Simulation summary

Task: estimate the r²SCAN result for In₂Ga₂PSb₃ (Cm) (under an applied pressure of 1.5 GPa).
Answer: lowest optical phonon at the zone centre (negative if imaginary) 38.44 cm⁻¹

Q: What does r²SCAN give for YFe₂GeSi (I4mm) (-0.75% isotropic strain within the (001) plane) (remark: doubtful: it relaxed to a cell whose proportions differ from the given one's by over 8%)?
A: The lowest optical phonon at the zone centre (negative if imaginary) is 135.9 cm⁻¹.

Task: estimate the r²SCAN result for LaIrH₆ (R3̄m) (-1.2% isotropic strain within the (112̄0) plane).
Answer: lowest optical phonon at the zone centre (negative if imaginary) 73.45 cm⁻¹, mean electronic relative permittivity 6.233 and long-wavelength refractive index (mean over directions) 2.497

Q: What does rVV10 give for laitakarite (Bi₄Se₂S) (under an applied pressure of 4.5 GPa)?
A: The lowest optical phonon at the zone centre (negative if imaginary) is 36.04 cm⁻¹.

Q: What does r²SCAN give for Zn6S3Se2Te (P3m1) (+1.5% biaxial strain in the (0001) plane)?
A: The lowest optical phonon at the zone centre (negative if imaginary) is 33.05 cm⁻¹.

Task: estimate the r²SCAN result for WAlB₄ (P6/mmm).
Answer: lowest optical phonon at the zone centre (negative if imaginary) 120.5 cm⁻¹

Q: What does SevenNet-0 (machine-learned potential) give for ZnBiTe (Pmn2₁) (at the lattice parameters of NiBiTe)?
A: The lowest optical phonon at the zone centre (negative if imaginary) is 35.80 cm⁻¹.

Task: estimate the PBEsol result for HfTa₂NbC₄ (Pmm2).
Answer: lowest optical phonon at the zone centre (negative if imaginary) 106.7 cm⁻¹, electron-phonon coupling constant λ 0.686 and electrons' mean free path at 300 K 4.811 nm

Task: estimate the MACE-MPA-0 (machine-learned potential) result for Zr₄N₂TeSe (P6̄m2).
Answer: lowest optical phonon at the zone centre (negative if imaginary) 77.12 cm⁻¹

Q: What does PBEsol give for YRhIn₂ (Cmcm) (-0.8% isotropic strain within the (100) plane)?
A: The lowest optical phonon at the zone centre (negative if imaginary) is 80.65 cm⁻¹.

Q: What does PET-MAD-S 1.6 (machine-learned potential) give for HfRh₂Zn (P4/mmm)?
A: The lowest optical phonon at the zone centre (negative if imaginary) is 125.8 cm⁻¹.

Q: What does r2SCAN+D3(BJ)-ATM give for LaHfNbO6 (P-31c)?
A: The lowest optical phonon at the zone centre (negative if imaginary) is 66.58 cm⁻¹, the mean electronic relative permittivity is 4.320, the long-wavelength refractive index (mean over directions) is 2.078 and the birefringence (extraordinary less ordinary index) is -0.180.

Task: estimate the rigid-ion Morse (force field) result for MgSnO₃ (R32).
Answer: lowest optical phonon at the zone centre (negative if imaginary) 182.5 cm⁻¹

Task: estimate the HSE06 result for monoclinic MgWO₄ ((001)-plane biaxial strain: +2%, cell clamped out of plane).
Answer: lowest optical phonon at the zone centre (negative if imaginary) 85.61 cm⁻¹

Q: What does r²SCAN give for Zn₂Hg₂SSe₃ (P3m1)?
A: The lowest optical phonon at the zone centre (negative if imaginary) is 22.27 cm⁻¹.

Task: estimate the PBEsol result for Ta3Ti2 (I4/mmm).
Answer: lowest optical phonon at the zone centre (negative if imaginary) 67.21 cm⁻¹

Q: What does BEEF-vdW give for ZrAlGa2 (P4/mmm)?
A: The lowest optical phonon at the zone centre (negative if imaginary) is 109.4 cm⁻¹.

Task: estimate the PBEsol result for TaNi5 (P-62m) (on the lattice of VNi5).
Answer: lowest optical phonon at the zone centre (negative if imaginary) 158.1 cm⁻¹

Q: What does r2SCAN+rVV10 give for TiWS₂Te₂ (P6̄m2)?
A: The lowest optical phonon at the zone centre (negative if imaginary) is 30.73 cm⁻¹.

Task: estimate the HSE06 result for ReMoB₂ (Amm2).
Answer: lowest optical phonon at the zone centre (negative if imaginary) 145.2 cm⁻¹

Task: estimate the r²SCAN result for NaNCO (R3̄).
Answer: lowest optical phonon at the zone centre (negative if imaginary) 57.72 cm⁻¹, mean electronic relative permittivity 2.027, long-wavelength refractive index (mean over directions) 1.424 and birefringence (extraordinary less ordinary index) 0.268

Q: What does SevenNet-0 (machine-learned potential) give for TaRu₅Si₄ (P4/mmm) (-1.5% isotropic strain within the (110) plane)?
A: The lowest optical phonon at the zone centre (negative if imaginary) is 45.86 cm⁻¹.

Task: estimate the r²SCAN result for SiC (P3m1) (+3% uniaxial deformation along [112̄0], cell otherwise fixed).
Answer: lowest optical phonon at the zone centre (negative if imaginary) 169.9 cm⁻¹

Task: estimate the PET-MAD-S 1.6 (machine-learned potential) result for Tl₃BiTe₄ (I4/mmm).
Answer: lowest optical phonon at the zone centre (negative if imaginary) -39.87 cm⁻¹

Q: What does PBEsol give for BaAgZn₂Ga (Imm2)?
A: The lowest optical phonon at the zone centre (negative if imaginary) is 36.31 cm⁻¹.

Task: estimate the PBEsol result for AgSr2LaSe4 (P2/m) (on the lattice of NaSr2LaSe4).
Answer: lowest optical phonon at the zone centre (negative if imaginary) -37.66 cm⁻¹, mean electronic relative permittivity 6.888 and long-wavelength refractive index (mean over directions) 2.624

Q: What does PBEsol give for AgZnAlS3 (Cm) (on the lattice of AgZnGaS3)?
A: The lowest optical phonon at the zone centre (negative if imaginary) is 49.76 cm⁻¹.

Task: estimate the r2SCAN+D3(BJ) result for SiO2 (C2221) (+1.5% uniaxial strain along [001]).
Answer: lowest optical phonon at the zone centre (negative if imaginary) 53.73 cm⁻¹, mean electronic relative permittivity 2.176 and long-wavelength refractive index (mean over directions) 1.475
Experimentally, unstrained SiO2 (amorphous) has an electronic permittivity of 2.25 and a refractive index of 1.46 (glass).

Q: What does PET-MAD-S 1.6 (machine-learned potential) give for Sn₂GeSiO₈ (C2/m)?
A: The lowest optical phonon at the zone centre (negative if imaginary) is 131.9 cm⁻¹, the mean lattice thermal conductivity at 300 K is 24.46 W/(m K) and the mean lattice thermal conductivity at 300 K with a single isotope of each element is 25.36 W/(m K).

Q: What does PET-OMat-S+D3(BJ) (machine-learned potential) give for Ga₃AlPAs₃ (P3m1) (-1% isotropic strain within the (0001) plane)?
A: The lowest optical phonon at the zone centre (negative if imaginary) is 45.62 cm⁻¹.

Q: What does r²SCAN give for Zn₄InGaO₇ (P6₃/mmc) (+1.2% isotropic strain within the (0001) plane)?
A: The lowest optical phonon at the zone centre (negative if imaginary) is 26.20 cm⁻¹, the mean electronic relative permittivity is 4.179 and the long-wavelength refractive index (mean over directions) is 2.044.

Q: What does PBEsol give for Sb₃GaS₃Se₃ (R3) (at the lattice parameters of In₃GaS₃Se₃)?
A: The lowest optical phonon at the zone centre (negative if imaginary) is 32.62 cm⁻¹.